Calculated properties

stepped 4H-SiC(0001) surface with bilayer steps, H-terminated except at the reaction site, reaction SiH3* + H* → SiH2* + H2(g) (elimination from an adsorbed fragment; the group's H leaves with the other site's H, and its Si atom bonds to that site) at an atom of a step's edge and the lower terrace's nearest (C-SiH3 and Si-H), slab model with a 2.62 nm² lateral cell by r²SCAN+rVV10 -> d(H–H) at the TS (bond formed) 0.98 Å, d(Si–Si) at the TS (bond formed) 3.07 Å, transition-state interatomic distance of the Si–H bond broken in the reaction, smaller of two values 1.72 Å, TS bond length of the longer of the two Si–H bonds that are cleaved 2.11 Å, lower bound on ν_imag at the transition state 1305 cm-1